Computed values

r2SCAN molecular dynamics gives the recoil ejection of NH3 from the surface of non-crystalline Si3N4 with NH2 and NH, rearranged, then with added HCl at an areal density of 3.4 nm⁻² (4.206 eV of recoil energy imparted along the outward normal to the entire NH3 moiety, attached via 1 N–Si bond with its N lying 2.00 Å beneath the topmost atom, 1.16 nm² simulation cell, 0 K, single run) (remark: may be off, as the trajectory didn't conserve energy well; a learned potential made the glass) a magnetic moment within the NH3's atomic spheres (at 8.12 fs) of 0.00 μB, a magnetic moment within the NH3's atomic spheres (at 18.6 fs) of 0.00 μB, a magnetic moment within the NH3's atomic spheres (at 32.1 fs) of 0.00 μB, a magnetic moment within the NH3's atomic spheres (at 50.1 fs) of 0.00 μB, a magnetic moment within the NH3's atomic spheres (at 74.02 fs) of 0.00 μB and a magnetic moment within the NH3's atomic spheres (at 98.02 fs) of 0.00 μB.